DFT results

At the r2SCAN level, ZrRhIrSn (I-4m2) shows a formation energy of -0.77 eV per atom. At the r2SCAN level, Ba₂IrPt₃Sb₄ (P4̄m2, No. 115) shows a formation energy of -0.79 eV per atom. According to r2SCAN, WCo₃ (I4/mmm, No. 139) has a formation energy of 0.14 eV per atom. According to r2SCAN+rVV10, Ca₄AsCl₅ (C2/m, No. 12) has a formation energy of -2.47 eV per atom.